Compound, Space group, Theory, Formation energy per atom [eV per atom], experiment
CoSi, P63/mmc, GGA-PBEsol, 0.05, CoSi (P213): formation enthalpy = -100 kJ/mol (298 K)
Ba2TiSnO6, P4/mmm, SevenNet-0 (machine-learned potential), -2.68, -